Computed values

dimolybdenum trioxide (Mo2O3) in R-3c, -2% [11-20] uniaxial strain | r²SCAN | c-axis length: 16.91 Å | ρ_calc: 7.652 g cm⁻³ | mean nearest-neighbor separation: 2.047 Å | distance from oxygen to the closest atom in its first coordination shell: 2.045 Å | longest O–neighbour distance in the first coordination sphere: 2.128 Å | ⟨ε⊥⟩: 0.564 %
niobium(IV) sulfide (NbS2) in R-3m, -2% [11-20] uniaxial strain | r2SCAN+D3(BJ) | c-axis length: 18.19 Å | ρ_calc: 4.439 g cm⁻³ | mean nearest-neighbor separation: 2.465 Å | distance from sulfur to the closest atom in its first coordination shell: 2.465 Å | longest S–neighbour distance in the first coordination sphere: 2.474 Å | ⟨ε⊥⟩: 0.418 %; vs observed: unstrained NbS2 (rhombohedral, R3m): density 4.4 g/cm³ (298 K)
Pb5SnSe5Te in P3m1 | r²SCAN (remark: doubtful) | c-axis length: 21.53 Å
BiSH in P3m1 | r2SCAN+D3(BJ) (remark: doubtful) | c-axis length: 4.221 Å
HgPb2O2Cl2 in C2/m, +1.2% (010) biaxial strain | r2SCAN+rVV10 (remark: doubtful: two programs disagree under rev-vdW-DF2) | c-axis length: 7.922 Å | distance from mercury to the closest atom in its first coordination shell: 2.058 Å | longest Hg–neighbour distance in the first coordination sphere: 2.058 Å
Ti3Sr2BaO9 in P4/mmm, +2% (100) biaxial strain | PBEsol | c-axis length: 12.00 Å | ρ_calc: 5.358 g cm⁻³ | mean nearest-neighbor separation: 2.126 Å | distance from barium to the closest atom in its first coordination shell: 2.785 Å | longest Ba–neighbour distance in the first coordination sphere: 2.873 Å | εzz (z normal to the (100) plane): -1.187 %
Al3Ga3In2As8 in P3m1, -2.4% (10-10) biaxial strain | HSE06 | c-axis length: 26.25 Å | ρ_calc: 4.950 g cm⁻³ | mean nearest-neighbor separation: 2.446 Å | distance from aluminum to the closest atom in its first coordination shell: 2.432 Å | longest Al–neighbour distance in the first coordination sphere: 2.481 Å
NiRu7 in P-6m2, -1.5% biaxial strain in the (10-10) plane | r²SCAN | c-axis length: 4.170 Å | ρ_calc: 12.24 g cm⁻³ | mean nearest-neighbor separation: 2.581 Å | distance from ruthenium to the closest atom in its first coordination shell: 2.562 Å | longest Ru–neighbour distance in the first coordination sphere: 2.799 Å | εzz (z normal to the (10-10) plane): 1.207 %